First-principles data

Task: estimate the r2SCAN+SOC result for LuZn3N3 (space group P6_3/mmc).
Answer: spin splitting of the valence band 0.00 meV, valence-band spin-splitting strength αv 0.00 eV Å, spin-splitting energy ΔE (CB) 0.00 meV and conduction-band spin-splitting coefficient α 0.00 eV Å

Q: What does r2SCAN+SOC give for K2Cd2SeS2 (space group C2/m)?
A: The spin splitting of the valence band is 0.00 meV, the valence-band spin-splitting strength αv is 0.00 eV Å, the spin-splitting energy ΔE (CB) is 0.00 meV and the conduction-band spin-splitting coefficient α is 0.00 eV Å.

Q: What does r2SCAN+SOC give for Ag2HgSiSeS3 (space group Cm)?
A: The spin splitting of the valence band is 25 meV, the spin-splitting energy ΔE (CB) is 2 meV and the conduction-band spin-splitting coefficient α is 0.19 eV Å.

Q: What does r2SCAN+SOC give for Al2SnCl8 (tin(II) tetrachloroaluminate) (space group C2/c)?
A: The spin splitting of the valence band is 0.00 meV, the valence-band spin-splitting strength αv is 0.00 eV Å, the spin-splitting energy ΔE (CB) is 0.00 meV and the conduction-band spin-splitting coefficient α is 0.00 eV Å.